Simulation summary

1. m-ZrO2, defect pair of carbon at the oxygen position and fluorine at the oxygen position, charge 0, spin 1/2, on the O site with 4 Zr at a mean 2.21 Å and the O site with 3 Zr at a mean 2.09 Å, about C1 symmetry, nucleus: Zr with 5 O at 2.09 to 2.17 Å, 1 F at 2.22 Å and 1 C at 2.24 Å, 2.24 Å from the atom with the most spin: HSE06 (remark: this charge is never the stable one; the isotropic part is numerically unsure by about 3 MHz; the isotropic part lacks core polarization) ⁹¹Zr isotropic hyperfine coupling constant -56.6 MHz